* H interstitial close to the Si(001)/Si3N4 interface, 7.2 Å into the Si from interface 1, bonded to 2 Si at charge +1, bonded to 1 Si at charge -1: HSE (remark: one site in one model; this method missed its lab check) spacing of the (q/q−1) and (q+1/q) charge transition levels, U_eff = ε(q/q−1) − ε(q+1/q), at q = 0 -0.27 eV